Simulation summary

cubic wolfram (Im-3m), nickel atoms randomly occupying tungsten lattice sites, 3.0 per 100 lattice sites
functional: DFT-PBEsol
density: 19.4 g cm⁻³
ΔV/V_0 vs. the defect-free crystal with equal site count (uncertainty ≥ 0.5 percentage points): -0.8 %

monoclinic La:HfO2 (space group P21/c) with 6.25% La on the cation sublattice, 1.56% compensating vacancies on the O sublattice and sequential dopant filling of adjacent cation layers perpendicular to the polar phase's c axis, stress-free, Hf30La2O63 cell
functional: r2SCAN+rVV10
density: 9.881 g cm⁻³
effective polar vibrational mode frequency: 334 cm^-1